Computed values

Q: What does rev-vdW-DF2 give for Ru(C6H6)(tmm) adsorbed on Ru(0001) precovered with 7.5 NH per nm² (1.59 nm² cell, tmm: trimethylenemethane) (remark: the layer has a lower arrangement that the search missed)?
A: The shortest bond from adsorbate C to surface Ru is 2.29 Å, the longest Ru-C bond length within the adsorbate is 2.30 Å and the longest C-C bond length within the adsorbate is 1.46 Å.